Simulation summary

According to r2SCAN on r2SCAN+rVV10 geometries, a surface Al atom (bonded to 3 O, and to F of the adsorbate; 0.7 Å above the adsorbate-free surface's top heavy atom) beside reacted NF3 (split into NO (with O from the slab, with no bond to the surface) and 3 × F (on Al)) on bare α-Al2O3(0001) (coverage 0.73 per nm²) (remark: other products may be lower) has a ground-state Bader charge of Al of 2.49 e and a Bader charge on Al in the core-hole state, including the charge of the hole of 3.00 e.